First-principles data

Q: What does DFT (r2SCAN) give for intermetallic Sc4RhCu3 (#47)?
A: The heat of formation is -0.46 eV per atom.

Task: estimate the DFT (r2SCAN) result for LaPu2N4 (lanthanum plutonium nitride) (#36).
Answer: heat of formation -1.43 eV per atom

Task: estimate the r²SCAN+rVV10 result for Rb2Na2HgAs2 (rubidium sodium mercury arsenide) (#166).
Answer: heat of formation -0.47 eV per atom

Q: What does DFT (r2SCAN) give for Ca3ZnPu2N6 (calcium zinc plutonium nitride) (#12)?
A: The heat of formation is -1.16 eV per atom.

Task: estimate the r²SCAN+rVV10 result for CdC2O4·3H2O (P-1).
Answer: heat of formation -1.18 eV per atom

Q: What does DFT (r2SCAN) give for intermetallic Sc8Sn (#139)?
A: The heat of formation is -0.16 eV per atom.

Task: estimate the DFT (r2SCAN) result for Fe5Si (C2/m).
Answer: heat of formation -0.12 eV per atom

Task: estimate the DFT (r2SCAN) result for YNiCuGe2 (yttrium nickel copper germanide) (#119).
Answer: heat of formation -0.63 eV per atom

Q: What does DFT (r2SCAN) give for intermetallic Ta3Fe (#11)?
A: The heat of formation is 0.06 eV per atom.

Q: What does DFT (r2SCAN) give for Y2RuPt3Al4 (P-4m2)?
A: The heat of formation is -1.09 eV per atom.

Task: estimate the DFT (r2SCAN) result for CaMg2Au (Cmcm).
Answer: heat of formation -0.53 eV per atom

Task: estimate the DFT (r2SCAN) result for intermetallic Rb2Na4ZnSn2 (#12).
Answer: heat of formation -0.14 eV per atom

Q: What does DFT (r2SCAN) give for BeV2O6 (beryllium vanadium oxide) (#15)?
A: The heat of formation is -2.58 eV per atom.

Task: estimate the r²SCAN+rVV10 result for KLi2AsSe4 (#121).
Answer: heat of formation -0.90 eV per atom

Q: What does DFT (r2SCAN) give for ZrNbB3 (zirconium niobium boride) (#63)?
A: The heat of formation is -0.95 eV per atom.

Q: What does DFT (r2SCAN) give for ZrMn6Ge6 (zirconium manganese germanide) (#191)?
A: The heat of formation is -0.28 eV per atom.